Formula & Symmetry & Case & Method & Result \\
\hline
monoclinic MoHfLi₂O₆ & C2, no. 5 & -0.8% biaxial strain in the (010) plane & DFT (r2SCAN) & theoretical band-gap energy 2.9 eV \\
PtCoNi6 & P4/mmm & - & SevenNet-l3i5 (machine-learned potential) & volume per atom 11 A^3/atom \\
orthorhombic VTl₃Li₂F₉ & Pmc2₁, no. 26 & - & PBE+U & volume per atom 17 A^3/atom \\
orthorhombic HfGeSi₂O₈ & Imm2, no. 44 & at 10 GPa & AM05 & hole effective mass (harmonic mean over directions) 1.519 m₀ \\